{"compound": "Ba₃Sr", "space_group": "C2/m, No. 12", "system": "(100)-oriented surface, 6.1 Å thin film", "method": "PBEsol", "work function [eV]": 2.32}